DFT results

- bare ruthenium (0001) substrate, band of the bend of CH bonded to two C and Ru (mixed with the skeletal bend at CH bonded to two C and Ru; the 5th highest in wavenumber of 7 such; one mode per cell) at the reacting site after the step aniline → NHPh* + H* (aniline dissociates at a bond to H), simulation cell of 1.0 nm²: DFT-PBEsol (remark: not checked against measurements; the product may have lower forms) infrared intensity (per cell, field normal to the surface) 0.1 km/mol